Ba$_{3}$Si$_{2}$O$_{7}$ in No. 5 was studied in HSE06, where its magnetization M equals 0.00 μ_B/atom.
LuFe$_{4}$Si$_{2}$ in No. 136 was studied in PBEsol (remark: the magnetic order is undecided), where its magnetization M equals 0.49 μ_B/atom.